Simulation summary

## Zr(NMe2)4 adsorbed on bare Ir(111), molecular adsorbate, areal density 0.98 nm⁻²
rev-vdW-DF2 results
shortest bond from adsorbate Zr to surface Ir: 2.88 Å